First-principles data

- Ga$_{3}$AlIr$_{4}$ (Im-3m): GGA-PBEsol formation energy from the elements -0.53 eV/atom
- CoTiGe (P31m): SevenNet-0 (machine-learned potential) formation energy from the elements -0.65 eV/atom
- Si$_{5}$GeN$_{8}$ (I-4): r²SCAN formation energy from the elements -1.00 eV/atom
- PbLi$_{4}$Se$_{2}$I$_{2}$ (P4/mmm): LAK formation energy from the elements -1.17 eV/atom
- Hf$_{4}$PbSnBa$_{2}$O$_{12}$ (Pmm2): AM05 formation energy from the elements -3.10 eV/atom
- ZnLi$_{5}$ (P-62m): GGA-PBE formation energy from the elements -0.07 eV/atom
- GeSiO$_{4}$ (P321): GGA-PBE formation energy from the elements -2.19 eV/atom
- GaPd$_{2}$Sb (Pmn2$_{1}$): MACE-MPA-0 (machine-learned potential) formation energy from the elements -0.52 eV/atom
- SnSiSe4 (P21/c): GGA-PBEsol formation energy from the elements -0.15 eV/atom
- LiNO3 (R-3c): GGA-PBEsol formation energy from the elements -1.10 eV/atom; vs experimental value: formation enthalpy = -115.47 kcal/mol (298 K)
- Ni$_{2}$Co$_{3}$Gd (Cmmm): GGA-PBEsol (remark: not the ground state) formation energy from the elements -0.13 eV/atom
- NiPd$_{2}$PtSi$_{3}$Ge (Pm): PET-OMat-S (machine-learned potential) formation energy from the elements -0.50 eV/atom
- GaIn$_{2}$Sc$_{3}$N$_{6}$ (C2/m): r²SCAN (remark: doubtful: it includes the strain energy of another functional's geometry) formation energy from the elements -1.05 eV/atom
- Y2ScAl2InN6 (C2/m): r2SCAN+rVV10 (remark: doubtful: it includes the strain energy of another functional's geometry) formation energy from the elements -1.40 eV/atom
- ScSnSbTe4 (R3m), sheet, 1 layer: PET-MAD-S 1.6 (machine-learned potential) (remark: doubtful: it includes the strain energy of another functional's geometry) formation energy from the elements -0.61 eV/atom
- SnMg$_{4}$SiO$_{8}$ (F-43m): GGA-PBE formation energy from the elements -2.52 eV/atom
- Al$_{2}$Ti$_{4}$CN (P-3m1): GGA-PBE formation energy from the elements -0.96 eV/atom
- VFeS$_{2}$Te$_{2}$ (Cm), 2D form, number of layers: 1: PBE+D3(BJ) formation energy from the elements -0.33 eV/atom
- HfZr5N8 (R-3m): PET-MAD-S 1.6 (machine-learned potential) formation energy from the elements -1.87 eV/atom
- WInAl$_{5}$O$_{12}$ (P1): GGA-PBE formation energy from the elements -2.52 eV/atom
- TiPdSi2 (Pmc21): MACE-MPA-0 (machine-learned potential) formation energy from the elements -0.49 eV/atom
- In3Ga3Se5Te (Cm), sheet, 1 layer: r2SCAN+D3(BJ) formation energy from the elements -0.56 eV/atom
- Al$_{3}$GaIn$_{2}$Sb$_{6}$ (Cm): optB88-vdW formation energy from the elements -0.20 eV/atom
- wurtzite SiGe (P63mc): GGA-PBE formation energy from the elements 0.05 eV/atom